First-principles data

According to HSE06, H in an interstitial position next to antisite N on the O sublattice (Hᵢ–N_O) in sinoite (Si₂N₂O) (charge +1, spin 1/2, about Cs symmetry, nucleus: Si with 1 O at 1.62 Å and 3 N at 1.71 to 1.74 Å, 3.64 Å from the atom with the most spin, mean of 2 alike) has a net spin on the atom (in its Voronoi cell) of -0.001 electrons, a net s spin on the atom (in its PAW sphere) of -0.001 electrons and a net p spin on the atom (in its PAW sphere) of -0.001 electrons.